DFT (PBEsol) run on Co2Cu [P2/m], (001) surface, 12.1 Å film finished: magnetization M = 1.13 μB per atom
optB88-vdW run on 1T-TaSe2 [P-3m1], Ti substituting for Ta, under -3% of biaxial strain in the (0001) plane, 1 in 9 (remark: doubtful: it includes the strain energy of another functional's geometry) finished: ΔE_sub = -1.27 eV
DFT (PBEsol) run on NiPdCo [P3m1, No. 156] (remark: without LO-TO splitting) finished: highest optical phonon frequency at Γ = 279 1/cm
PET-OMat-S (machine-learned potential) run on cubic diamond (carbon), (110) surface, 3.8 Å film with H-terminated surfaces finished: surface formation energy with respect to the bulk and H2 molecules = -0.986 J/m²